Simulation summary

We ran GGA-PBEsol on the (100) surface of V₅Ga₃ in I4̄m2 (5.5 Å film) and found that its work function is 4.61 eV. We ran HSE on Al2Ga3N3As2 in C2 and found that its density is 5.158 g/cm³, its mean distance to the nearest neighbour is 2.043 Å, its lattice constant a is 10.79 Å, its lattice constant b is 4.907 Å, its lattice constant c is 7.713 Å and its β of the conventional cell is 134.2 °. When the Nb(Sc) defect in ScZrRuIn in P4mm (1 in 8) is calculated with HSE, the calculated gap between filled and empty levels is 0.000 eV. We ran r2SCAN+SOC on a neutral P-on-B antisite (site 5 of 6) in B6N3P2As in P3m1 (48-atom cell) and found that its density of states within about 0.4 eV of the Fermi level is 0.097 states/eV per atom. We ran GGA-PBEsol on the Sr(K) defect in KAuBr₆ in P1̄ (1 in 4) and found that its calculated widest gap near the Fermi level is 1.021 eV and its calculated gap between filled and empty levels is 0.000 eV. When the In(Ge) defect in Ba₃GeO₅ in P4̄3m (1 in 4) is calculated with r²SCAN, the lattice constant a is 5.600 Å, the mean distance from the doped site to its 4 nearest neighbours is 2.047 Å and the change in volume per atom is 1.664 %. When La₈PdSn₂ in C2/m is calculated with SG4, the calculated band gap is 0.00 eV. When the (110) surface of ZnHfN2 in I-42d (9.9 Å film) is calculated with EV93, the calculated smallest direct gap is 1.176 eV. When HfO2 (phase not stated) is measured, the band gap is 5.68 eV. We ran DD-r2SCANH on HfO₂ in Pca2₁ and found that its calculated widest gap near the Fermi level is 6.875 eV and its calculated gap between filled and empty levels is 6.875 eV. When the (110) surface of CaHf₄Zn₅ in P4/mmm (7.0 Å film) is calculated with HSE, the density of states within about 0.2 eV of the Fermi level is 0.578 states/eV per atom. When Rb2K2HClBr2 in P2/m is calculated with r2SCANh, the calculated band gap is 4.64 eV. We ran GGA-PBEsol on MgZn₃SeTe₃ in Cm and found that its lowest optical phonon at the zone centre (negative if imaginary) is 37.06 cm⁻¹. When the (001) surface of TiSnS₄ in P2₁/c (9.1 Å film) is calculated with N12, the ionization potential is 5.19 eV. We ran r2SCAN+SOC on the (110) surface of AuCu in Pm3̄m (6.5 Å film) (remark: doubtful) and found that its density of states within about 0.2 eV of the Fermi level is 0.290 states/eV per atom. We ran r²SCAN on the (112̄0) surface of Mg₂BiN in R3̄m (4.9 Å film) and found that its surface energy is 1.15 J/m². When the V(Ir) (q = 0) defect in SrIr₂Zn in R3̄m (32-atom cell, from the pure elements) is calculated with GGA-PBEsol, the defect formation energy is 0.80 eV. We ran HSE12s on the (112̄0) surface of LaPdCuGa in R3m (4.3 Å film) and found that its calculated band gap is 0.00 eV. When the Fe(Cd) defect in CdCN₂ in R3̄m (1 in 13) is calculated with M08-SO, the calculated gap between filled and empty levels is 5.900 eV, the net spin moment of the cell is 4 μB and the largest spin moment on one atom is 3.702 μB. We ran PET-OMat-S (machine-learned potential) on CrMoCN in P3m1 and found that its energy of formation is -0.24 eV per atom. When the Ta(Te) defect in a sheet of TeSe₂ (1 in 16) is calculated with LDA (remark: doubtful: it includes the strain energy of another functional's geometry), the substitution energy is -2.14 eV. We ran HSE12 on the (100) surface of ZrTiO₄ in P4̄2₁m (9.4 Å film) and found that its ionization potential is 8.90 eV. We ran HSE on AgLaCdF6 in P-6 and found that its calculated band gap is 4.36 eV. We ran r²SCAN on a two-dimensional structure of PdGeSe₄ and found that its lattice constant a is 3.636 Å, its lattice constant b is 6.277 Å and its height between the outermost atoms is 2.895 Å. We ran r2SCAN+SOC on the (112̄0) surface of BaPtZn in P6̄m2 (17.5 Å film) and found that its surface energy is 0.75 J/m². When the (110) surface of PdNi2Sn4 in C2/m (7.8 Å film) is calculated with r²SCAN, the density of states within about 0.2 eV of the Fermi level is 0.587 states/eV per atom. Measurements on undoped BaO (rocksalt, Fm-3m) find a band gap of 4.0 eV. We ran HSE on the Lu(Ba) defect in B8 BaO (4.17% Lu) (remark: doubtful: the k-mesh, or the interpolation on it, may be too coarse) and found that its calculated widest gap near the Fermi level is 3.425 eV, its net spin moment of the cell is 1 μB and its largest spin moment on one atom is 0.011 μB. When the (100) surface of BaMnAs₂O₈ in C2/m (8.1 Å film) is calculated with GGA-PBEsol (remark: not the ground state), the surface energy is 1.06 J/m². We ran HSE on the (112̄0) surface of Mg₄Ag₃Sn in R3̄m (4.7 Å film) and found that its calculated band gap is 0.00 eV. We ran LDA on the (101̄0) surface of Y₃RuIn₃Ge₂ in P6̄2m (18.8 Å film) and found that its work function is 3.48 eV. We ran HSE on Rb₂RuCl₅Br in I4mm and found that its net moment is 0.22 μB per atom. When the Bi(Zn) defect in ZnBr₂ in P4₂/nmc (1 in 8) is calculated with HSE06+D3(BJ), the calculated widest gap near the Fermi level is 1.897 eV, the calculated gap between filled and empty levels is 1.550 eV, the net spin moment of the cell is 1 μB and the largest spin moment on one atom is 0.449 μB. When the C(O) defect in Cu₆InO₈ in Fm3̄m (12.5% C) is calculated with LDA+U, the density of states within about 0.4 eV of the Fermi level is 0.377 states/eV per atom.